First-principles data

compound, space group, method, atomic volume [Å³ per atom]
Sc₆VTe₂, P6̄2m, DFT-r2SCAN, 22.9
MgCrTeO₆, P3̄1c, DFT-r2SCAN, 10.2
Si₂O₃(OH)₂, C2, r²SCAN+rVV10, 12.1
CeNiBi2, P4/nmm, r²SCAN+rVV10, 24.9
Ti₂Fe₃, I4/mmm, DFT-r2SCAN, 13.1
Li₂PtH₄, I4/mmm, DFT-r2SCAN, 9.4
Ti10Sn3Bi3, P-62m, DFT-r2SCAN, 19.7
LaHf₂Co₉, R3̄m, DFT-r2SCAN, 14.0
Cu(HSeO₃)₂·2H₂O, P2₁/c, r²SCAN+U+rVV10, 10.0
La₅PdBi₂, Pnma, r²SCAN+rVV10, 32.3
LiMn2GeO6, P1, r²SCAN+U, 9.5
Sr₄N₂HI, R3̄m, DFT-r2SCAN, 23.4
Hf₂Ni₂Zn₃, C2/m, DFT-r2SCAN, 14.9
CoCr₃Te₈, C2/m, r²SCAN+rVV10, 25.2
CsBaTa₆Cl₁₈, P3̄1c, r²SCAN+rVV10, 25.2
FeAuBr₄, P4̄2c, r²SCAN+U+rVV10, 30.4
Cu₃Bi, P3̄m1, r²SCAN+rVV10, 16.8
Na₂USe₄, Cmmm, r²SCAN+rVV10, 28.9
Mg₁₄ZrSn, Amm2, DFT-r2SCAN, 22.4
LaAuBi₂, I4/mmm, r²SCAN+rVV10, 27.7
LuRu₂, P6₃/mmc, DFT-r2SCAN, 17.0
Rh3AuAl4, P4/mmm, DFT-r2SCAN, 13.9
CsK₂TeCl, Cmcm, r²SCAN+rVV10, 43.0
V₅Zn, Cmmm, DFT-r2SCAN, 13.7